Calculated properties

The (110) surface of cubic Li$_3$Sb (11.5 Å thick) was studied in PBEsol, where its computed band gap equals 0.87 eV. Experiment gives bulk Li3Sb (β, Fm-3m) a band gap of 1.25 eV.